Calculated properties

HSE06, on rev-vdW-DF2's cells run on PtThSe2 (platinum thorium selenide) [P3m1, No. 156] finished: HSE06 band gap change under 1% in-plane tensile strain = -33.9 meV